Calculated properties

Crystal & Space group & System & Theory & Result \\
\hline
UNi2P2O10 & No. 2 & - & r²SCAN & bulk modulus 104 GPa \\
Fe7Co3PdNi3 & No. 99 & - & BEEF-vdW & net magnetic moment 1.83 μB per atom \\
C3H5As3O8 & No. 36 & - & HSE06+D3(BJ) & formation energy -0.56 eV per atom \\
BaZnSb2 & No. 139 & on the lattice of BaZnBi2 & LDA & density of states within about 0.2 eV of the Fermi level 0.169 states/eV per atom \\